Simulation summary

Crystal  Space group  Method  Real part of the dielectric function at 633 nm  ε$_{2}$ at 633 nm
Pd2RhCr  P4/mmm, No. 123  r2SCAN meta-GGA  -15  16
Rh$_{3}$Ir  P4/mmm  r2SCAN meta-GGA  -37  36
LaRh$_{6}$GeSi$_{3}$  P$\bar{6}$m2  r2SCAN meta-GGA  2.5  24
SrYSb  I4/mmm  r²SCAN+rVV10  7.1  3.8
AgGa2  I4/mcm  r2SCAN meta-GGA  -29  25
CaAg$_{2}$Ga$_{2}$  P4/nmm  r2SCAN meta-GGA  -18  11
WRu2P  P4/mmm  r2SCAN meta-GGA  17  36
Ca$_{4}$Ni$_{3}$Cu  Pmm2  r2SCAN meta-GGA  -1.9  14
Hf$_{2}$NiN  Cmcm  r2SCAN meta-GGA  1.4  14
RuPtGaAl  Pmmm  r2SCAN meta-GGA  6.6  18
RaSrPdO$_{2}$F$_{2}$  I4mm  r2SCAN meta-GGA  3.3  1.0
CaScPdPt  F$\bar{4}$3m  r2SCAN meta-GGA  -6.6  10
Cu$_{2}$ZnInS$_{4}$  I$\bar{4}$2m  r2SCAN meta-GGA  3.5  0.95
NbMnRuZn  F$\bar{4}$3m  r2SCAN meta-GGA  8.7  36
Sc3NiAl5  P-62m  r2SCAN meta-GGA  -1.5  23
NbNi$_{3}$Pd$_{2}$  Cmmm  r2SCAN meta-GGA  -0.96  36
ordered Hf$_{0.5}$Zr$_{1.5}$CTe  P3m1  r2SCAN meta-GGA  0.17  13
La$_{4}$SiTeSe$_{2}$  P2/m  r²SCAN+rVV10  3.2  6.0
Y2NiRuAl  Imm2  r2SCAN meta-GGA  4.1  19
Sc2Ga3Al  Fmmm  r2SCAN meta-GGA  2.1  22
Ti$_{2}$Ni$_{3}$Al  Cmmm  r2SCAN meta-GGA  9.7  12
ordered Mg$_{2}$RhGa$_{0.5}$Al$_{0.5}$  P$\bar{6}$m2  r2SCAN meta-GGA  -0.86  12
TbRhIn$_{5}$  P4/mmm  r2SCAN meta-GGA  -0.62  25
CaPd2Sb  Pnma  r2SCAN meta-GGA  6.0  19
SrRhSi  P4/nmm  r²SCAN+rVV10  -4.0  10
Hf4RhN2  Cmcm  r2SCAN meta-GGA  -2.3  14
MgZn$_{4}$Ge  F$\bar{4}$3m  r2SCAN meta-GGA  -37  30
Ga$_{2}$GePo  I$\bar{4}$2d  r²SCAN+rVV10  11  16
MgIn  P4/mmm  r2SCAN meta-GGA  -29  35
SrMgNi$_{2}$In$_{4}$  Amm2  r2SCAN meta-GGA  -1.9  21
Ba2Pt2Ag  Immm  r2SCAN meta-GGA  4.2  14
Y$_{2}$ScAl  P4/mmm  r2SCAN meta-GGA  -6.9  15